Computed values

According to GGA-PBEsol, triclinic In₂GaB₇N₁₀ (space group #1) (remark: doubtful: it relaxed to a cell whose proportions differ from the given one's by over 8%) has an electron effective mass m* of 0.72 m0.

At the r2SCAN+D3(BJ) level, an isolated sheet of rhombohedral InS (space group #166) (1 layer) shows an electron effective mass m* of 0.25 m0.

At the r²SCAN level, an isolated sheet of monoclinic ordered MoSSe₀.₅Te₀.₅ (space group #6) (2 layers) shows an electron effective mass m* of 0.57 m0.

According to GGA-PBEsol, triclinic ordered Al₀.₅Ga₁.₅SeSTe (space group #1) (remark: doubtful) has an electron effective mass m* of 0.34 m0.

At the DFT-LDA level, an isolated sheet of monoclinic ZrSnS₄ (space group #12) (2 layers) shows an electron effective mass m* of 0.66 m0.

According to HSE, orthorhombic Cu₂CdSnS₄ (space group #42) has an electron effective mass m* of 0.16 m0.

According to GGA-PBEsol, monoclinic K₂PbGe₂Se₄ (space group #12) has an electron effective mass m* of 0.27 m0.

According to PBEsol+D3(BJ), trigonal ordered Al₀.₂₅Ga₀.₇₅SF (space group #156) has an electron effective mass m* of 0.28 m0.